Calculated properties

Crystal, Case, Theory, Remark, net Ir deposition per ALD cycle at 100 °C [atoms/nm²]
thermal Ir ALD on Ir(100) with (EtCp)Ir(COD) as the precursor and H₂O as the co-reactant, "doses: 10 Pa for 2 s then 100 Pa for 10 s, with 5 s purges, cod: 1,5-cyclooctadiene", a mean-field microkinetic model on r²SCAN+rVV10//rev-vdW-DF2 (worse than guessing on published processes), "this model missed its lab check; the model has no sink for the precursor's carbon, so any that stays limits growth; no growth of Ir; that may be false, as this functional puts deposition too far uphill", 0.00